Calculated properties

We ran PBEsol on Au(i)[0] in Ca3Au4Zn2In2 (space group P-3m1) (33-atom cell, chemical potentials of the pure elements) and found that its formation energy is -0.3 eV.

We ran MACE-MPA-0 (machine-learned potential) on Ge(Al)[0] in La3AgAl3Ge2 (space group P31m) (27-atom cell, chemical potentials of the pure elements) and found that its formation energy is 0.0 eV.